Simulation summary

Q: What does r2SCAN on HSE06 geometries give for an antimony dopant on a nitrogen site in α-GaN (charge +1, spin 1/2, about C1 symmetry, nucleus: Ga with 3 N at 1.91 to 1.94 Å and 1 Sb at 2.42 Å, 2.42 Å from the atom with the most spin) (remark: the isotropic part lacks core polarization; in a test radical the isotropic part was over 25% off the all-electron value)?
A: The ⁶⁹Ga isotropic hyperfine coupling is -38.5 MHz and the dipolar hyperfine coupling T(⁶⁹Ga) (A∥ = A$_{iso}$ + 2T) is 10.6 MHz.

Q: What does PBEsol on HSE06 geometries give for a nitrogen interstitial defect in zinc-blende GaAs (F$\bar{4}$3m) (charge 0, spin 1/2, about C2v symmetry, nucleus: Ga with 4 As at 2.46 to 2.49 Å, 6.28 Å from the atom with the most spin, mean of 2 alike) (remark: the isotropic part lacks core polarization)?
A: The ⁶⁹Ga isotropic hyperfine coupling is 34.0 MHz and the dipolar hyperfine coupling T(⁶⁹Ga) (A∥ = A$_{iso}$ + 2T) is 2.35 MHz.